Computed values

Ag₂Ga₂S₃Te (No. 5), point defect Pb(Ga), 1 of 8 replaced; r2SCAN+rVV10 (remark: doubtful: it includes the strain energy of another functional's geometry); substitution energy: 1.7 eV
titanium(II) sulfide (No. 187), point defect C(S), 1 of 27 replaced; r²SCAN; substitution energy: 3.2 eV